Computed values

- Mg₂C [Fm3̄m, cubic]: revM06 computed direct gap E_g,dir 3.978 eV
- CaNi₂PtAl₂ [Cmmm, orthorhombic]: GAM heat of formation -0.39 eV/atom
- ZnGaNO [Pca21]: DD-PBE0 computed band gap E_g 3.01 eV
- Ti2Rh6B [Fm-3m]: PBEsol electronic density of states near the Fermi level (within about 0.2 eV) 0.565 states/eV per atom
- ZnAl5 [P-1]: PBEsol cell volume per atom 15.9 Å³/atom
- Ir₂AuZn₃ [P4/mmm, tetragonal]: PET-OMAD-S (machine-learned potential) B_0 185 GPa
- LaPtZn [P6̄m2, hexagonal]: r2SCAN cell volume per atom 22.5 Å³/atom
- Sr₂Ca₂Mg₂P₂BiSb [Cm, monoclinic]: r2SCAN+SOC heat of formation -1.13 eV/atom
- ordered Ga₀.₅Al₀.₅P₀.₇₅Sb₀.₂₅ [R3m, rhombohedral]: HSE06 a-axis lattice constant 3.985 Å, c 39.21 Å, density ρ 3.770 g/cm3, ⟨d_NN⟩ 2.398 Å, shortest bond length from Al to its first coordination sphere 2.367 Å, maximum distance from Al to its first-shell neighbors 2.551 Å
- BaPdGe₃ [I4mm, tetragonal], at 1 GPa: r2SCAN lowest zone-center optical phonon frequency (negative if imaginary) 100.6 cm^-1
- WPd₃ [P6₃/mmc, hexagonal]: PBEsol (remark: without LO-TO splitting) highest phonon wavenumber at q = 0 (without LO–TO splitting) 240 cm^-1
- SnWMoS₆ [Cm, monoclinic], +2% uniaxial strain along [010]: rVV10 elastic strain energy 3.849 meV per atom, applied uniaxial stress (σ > 0 for tension) 2.943 GPa
- Na₂MnSnS₄ [I4̄, tetragonal]: HSE06 (remark: doubtful: it relaxed to a cell whose proportions differ from the given one's by over 8%) cell volume per atom 26.0 Å³/atom
- delafossite PtCoO₂, +2.4% biaxial strain in the (0001) plane, other dimensions held: r2SCAN (remark: without LO-TO splitting) highest phonon wavenumber at q = 0 (without LO–TO splitting) 701 cm^-1 [experimental value: unstrained PtCoO2 (delafossite, R-3m): highest zone-centre phonon 728 cm⁻¹ (A1g, highest of Raman-active modes only, Raman scattering)]
- NaLiAu2Pb2Te4 [P2], -3% uniaxial strain along [100]: r2SCAN lowest zone-center optical phonon frequency (negative if imaginary) 17.44 cm^-1
- SrZnP [C2/m]: PBEsol Debye temperature Θ_D from the average sound velocity 293.1 K